Formula  Symmetry  System  Functional  Remark  Result
barium neodymium gallium oxide (BaNdGaO4)  P212121  La substituting for Ba (LaBa)  r²SCAN with HSE06 band edges  further charges may be stable; 4f levels left out  transition level ε(+1/−1) measured from the VBM 4.38 eV; transition level ε(+1/−1) measured down from the CBM 1.10 eV
Pb9O4Br10 (100) surface  P4/n  Br termination above Br and Pb, from the bulk band edges  HSE  -  conduction band minimum below the vacuum level 3.07 eV
bixbyite In2O3  Ia-3  F on O's site next to Zn on In's site  PBE0  -  transition level ε(+1/0) measured from the VBM 0.87 eV
copper bismuthate  P4/ncc  Cu vacancy hopping, ion charge: 2, path: the easiest  HSE06 on a learned potential's paths  -  migration barrier E_m 1.67 eV
In7GaO12  C2/c  F on O's site, site 8f at 0.13 0.37 0.04  r²SCAN with HSE06 band edges  Its formation energy is below zero at every Fermi level, so either the crystal takes up this defect in bulk, or a competing phase that would limit it isn't listed  transition level ε(+1/0) measured from the VBM 2.63 eV; transition level ε(+1/0) measured down from the CBM 0.02 eV
quartz-type germanium oxide  -  Hf-F pair (HfGe–FO)  HSE  shallow levels aren't counted  highest stable q 1 e
half-Heusler NiTbSb (111) surface  -  Tb termination above Ni, from the bulk band edges  r²SCAN  4f levels left out  conduction band minimum below the vacuum level 2.61 eV
double perovskite MoZnBa2O6  -  Zn vacancy (VZn), at the allowed chemical potentials that minimize its formation energy  r²SCAN with HSE06 band edges  -  formation energy (charge +1, Fermi level at VBM) 1.80 eV; formation energy (charge -2, Fermi level at VBM) 5.22 eV
Ge4P3  R-3m  -  r²SCAN+rVV10  -  NN Ge–P separation 2.44 angstrom
YBaKSi2O7  P21/c  F substituting for O (FO), Wyckoff 4e, x = 0.26, y = 0.54, z = 0.63  DD-RSH-CAM  -  transition level ε(+1/−1) measured from the VBM 6.96 eV; transition level ε(+1/−1) measured down from the CBM 1.68 eV
cubic yttrium(III) oxide  Ia-3  O-Si pair (O(i)–Si(Y))  HSE  the host may rearrange around Si_Y–O_i(+3); shallow levels aren't counted  highest stable q 3 e
CdAlAsSe  R3m  As vacancy  r²SCAN+rVV10 with HSE06 band edges  further charges may be stable  transition level ε(−1/−2) measured from the VBM 1.75 eV; transition level ε(−1/−2) measured down from the CBM 0.26 eV
Zn4Se3S  P-43m  N on Se's site, in the growth that favours it most  r²SCAN with HSE06 band edges  -  formation energy (charge +1, Fermi level at VBM) 3.29 eV; formation energy (charge 0, Fermi level at VBM) 2.81 eV; formation energy (charge -1, Fermi level at VBM) 2.93 eV
terbium silver silicide (TbAg2Si2)  I4/mmm  (001) surface plane, half a layer of Ag termination above Si  r²SCAN  -  scalar surface stress ½ Tr f (positive if tensile) 0.0 N/m
barium titanium sulfide (Ba3TiS5)  I4/mcm  Nb substituting for Ti (NbTi)  r²SCAN+rVV10 with HSE06 band edges  further charges may be stable  ZPL energy for hole capture by the 0 charge state 1.55 eV; E_rel (h⁺ capture at q = 0) 0.39 eV; mean phonon energy E_ph for capture of a hole by the 0 charge state 38 meV; lower bound on the Huang–Rhys factor S for hole capture in charge state 0 10.1; crossing-point barrier for nonradiative multiphonon hole capture by the center in charge state 0 0.88 eV; PL peak position for radiative hole capture by the 0 charge state 1.17 eV
scandium monotelluride (10-11) surface  P63/mmc  Te termination above Sc and Te  r²SCAN  -  E_vac − E_F 3.49 eV
PtAu intermetallic  P-3m1  -  r²SCAN  -  electronic density of states N(E_F) with SO coupling 0.66 per eV per atom
InSiSe3  P-31m  -  r²SCAN+rVV10  -  NN Si–Se separation 2.28 angstrom; smallest silicon–silicon separation d_min 2.28 angstrom; NN In–Se separation 2.80 angstrom
Ba4Nb1.5Ta0.5O9  P63/m  statistically disordered mixed crystal  r²SCAN  -  formation energy -3.17 eV/atom
Al2Ag2Se3S  C2  Ag vacancy (VAg), at the allowed chemical potentials that minimize its formation energy  r²SCAN with HSE06 band edges  -  formation energy (charge 0, Fermi level at VBM) 1.13 eV; formation energy (charge -1, Fermi level at VBM) 1.26 eV
MnBaP2O7 (001) surface  P-1  BaO termination above PO2  r²SCAN+U  -  O surface-atom displacement along the outward normal, referenced to the slab center 0.16 angstrom; Ba surface-atom displacement along the outward normal, referenced to the slab center -0.53 angstrom
PtSnSe  Pca21  (021) surface, ending in half a plane of Se over Pt, from the bulk band edges  HSE  -  conduction band minimum below the vacuum level 4.89 eV
rutile stannic oxide  -  interstitial Co (Co(i)) diffusion, 3+ charge state  r²SCAN  At the highest saddle the closed shell isn't the lowest electronic state; If the spin changes on the way, to 2 unpaired electrons, the barrier in r2SCAN could be as low as 1.11 eV; If the spin changes on the way, to 2 unpaired electrons, the barrier in HSE06 could be as low as 0.92 eV; If the spin changes on the way, to 4 unpaired electrons, the barrier in r2SCAN in the smaller cell could be as low as 1.18 eV  barrier to migration in the [0 0 1] direction 2.61 eV; upper limit of the migration energy for three-dimensional diffusion 3.12 eV
magnesium mercury sulfide (MgHg4S5)  P3m1  (10-10) surface plane, Hg5S5 termination above Mg2Hg3S5, from the bulk band edges  r²SCAN+rVV10  -  conduction band minimum below the vacuum level 5.69 eV